Calculations on the Cu Σ17(410) GB with interstitial C at site 1 with r2SCAN (CP2K, on a learned potential's structure, mesh ang: 28, transmission mesh ang: 130) yield a specific resistance of 0.485 fΩ m².
With r2SCAN (our DFT code, on a learned potential's structure, cutoff ev: 520, mesh ang: 28, transmission mesh ang: 130), we obtain for a Σ11(113) grain boundary in Cu with a vacancy at the most open host site and substitutional S at the tightest site (2-fold supercell) a specific resistance of 0.885 fΩ m².